When Y2Fe3RuAs2P2 [C2] is calculated with mBEEF (remark: doubtful: it includes the strain energy of another functional's geometry), the energy relative to the composition-weighted average of YRu2AsP and YFe2AsP in their I4mm forms is 14.09 meV per atom.